Calculated properties

a-HfO2 with an OH site density of 6.7 sites/nm², reaction [C8H17S]* + Hf(NMe2)4 → NMe2* + [C8H17S]Hf(NMe2)3 (Hf(NMe2)4 = tetrakis(dimethylamido)hafnium) at a full inhibitor layer of 1-octanethiol (bound by OctSH + OH* → C8H17S* + H2O; 4.2 per nm²), less one molecule per cell,, at a gas pressure of 10 Pa, in a 1.19 nm² simulation cell by transition-state theory on rev-vdW-DF2//r2SCAN+rVV10 (remark: not checked against measurements; from a constrained structure, not a true saddle; one patch of a glass that a learned potential made; the products lie above the transition state; the separated products may be too high; with estimated vibrations) → log10 of the site-normalised net rate (s⁻¹) at 150 °C, parallel reactions not considered -12.5, log10 of the site-normalised net rate (s⁻¹) at 250 °C, parallel reactions not considered -11.6, log10 of the site-normalised net rate (s⁻¹) at 350 °C, parallel reactions not considered -10.9